r2SCAN+SOC run on Tl2GeS3 in P-1 finished: SOC-induced valence-band spin splitting = 0.00 meV, spin-splitting coefficient αVB = 0.00 eV Å, spin splitting of the conduction band = 0.00 meV, spin-splitting strength α in the conduction band = 0.00 eV Å
r2SCAN+SOC run on MgCo2O4 in Fd-3m finished: SOC-induced valence-band spin splitting = 0.00 meV, spin-splitting coefficient αVB = 0.00 eV Å, spin splitting of the conduction band = 0.00 meV, spin-splitting strength α in the conduction band = 0.00 eV Å